DFT results

a-InGaZnO4 model prepared by cooling at 270 K/ps, In atom (bonded to 6 O at 2.08 to 2.62 Å), quenched, defect-free, sample ID 2
functional: r2SCAN with semicore states
remark: such values missed their lab check, which had only other elements; a learned potential made the glass
quadrupole coupling C_Q of ¹¹⁵In: -298 MHz

Al0.75Sc0.25N (wurtzite), B content 8.33% of cation sites, (0001) film, in-plane biaxial strain +3%, a single quasi-random Al32Sc12B4N48 configuration
functional: r2SCAN+rVV10
remark: this method missed its lab check
optical permittivity perpendicular to c: 4.95
optical permittivity along c: 5.16

unsupported 16-cation-layer ZrO2 (-101) slab cleaved from the monoclinic P21/c phase, clean slab
functional: r2SCAN+rVV10
remark: not checked against measurements
mean bond length of O bound to 2 cations (at the surface): 2.00 Å
mean Bader charge of O bound to 2 cations (at the surface): -1.29 e
mean bond length of O bound to 3 cations (at the surface): 2.11 Å
mean Bader charge of O bound to 3 cations (at the surface): -1.31 e

a shorted capacitor of tetragonal (P4mm) BaTiO3 (001) between SrO-ended SrMoO3(001) electrodes, 17 cation planes thick, ending in TiO2, cubic perovskite SrMoO3 strained to fit the film, abrupt single-domain model
functional: PBEsol with a finer k-mesh on r2SCAN+rVV10 geometries
remark: the same calculation in r2SCAN+rVV10 missed its lab check; carriers spilled into the film in r2SCAN+rVV10, so barriers and fields reflect a pinned band edge, not the interface; includes any change in the interface's bonding
change in the electron barrier on polarization switching (pointing away from the electrode minus toward it): 0.40 eV

amorphous SiO2 with 4.1 OH/nm², reaction O-H* + AlMe2(OiPr) → O-AlMe(OiPr)* + CH4 (AlMe2(OiPr) = isopropoxodimethylaluminium) at a full inhibitor layer of bis(dimethylamino)dimethylsilane (bound by SiMe2(NMe2)2 + H* → SiC4H12N* + C2H7N; 2.1 per nm²), less one molecule per cell,, supercell area 1.45 nm², p_gas = 10 Pa
functional: transition-state theory on HSE06-D3(BJ)//r2SCAN+rVV10
remark: not checked against measurements; one patch of a glass that a learned potential made; the reference layer relaxed to a lower form; the slab has a lower form; with estimated vibrations
log10 of the net rate per site in s⁻¹, ignoring competing reactions (150 °C): -1.7
log10 of the net rate per site in s⁻¹, ignoring competing reactions (250 °C): 0.4
log10 of the net rate per site in s⁻¹, ignoring competing reactions (350 °C): -0.1

homogeneous gas reaction MoF5 + SiH2 → Mo(SiH2F)F4 (bond insertion)
functional: collision theory for hard spheres 5 Å across
remark: not checked against measurements; no saddle was found, and the real rate may be far lower; one step's saddle wasn't found in DFT; may be far slower at low pressure
log10 of an upper bound on the rate constant in cm³ molecule⁻¹ s⁻¹ (100 °C, high-pressure limit): -9.4
log10 of an upper bound on the rate constant in cm³ molecule⁻¹ s⁻¹ (200 °C, high-pressure limit): -9.3
log10 of an upper bound on the rate constant in cm³ molecule⁻¹ s⁻¹ (300 °C, high-pressure limit): -9.3
log10 of an upper bound on the rate constant in cm³ molecule⁻¹ s⁻¹ (400 °C, high-pressure limit): -9.2

amorphous In-Ga-Zn oxide (In:Ga:Zn = 5:1:3), O atom (neighbours In at 2.06 Å (which has 6 O), In at 2.07 Å (6 O), In at 2.10 Å (5 O)), defect-free, quenched sample 4, 1 eV broadening, energy scale calibrated to ZnO's measured peak
functional: LAK with a full core hole on r2SCAN geometries
remark: such values missed their lab check; a learned potential made the glass
onset of the O K-edge absorption (where the cross-section reaches 0.25 Mb): 531.54 eV
centroid of the O K-edge absorption (over 528 to 548 eV): 538.32 eV
peak energy of the O K-edge absorption (1st of 2 peaks): 533.4 eV
peak energy of the O K-edge absorption (2nd of 2 peaks): 538.1 eV

β-Si3N4(0001) surface with 6.0 NH2 and 6.0 NH groups per nm², surface N atom (bonded to Si, and to Mo of the adsorbate; accepting an H bond from N; 0.1 Å below the adsorbate-free surface's top heavy atom) beside the adsorbed product of the step N-H* + MoF6 → N-MoF5* + HF, surface concentration Γ = 0.67 nm⁻²
functional: r2SCAN on r2SCAN+rVV10 geometries
remark: the product may have lower forms
Bader charge of N (ground state): -1.47 e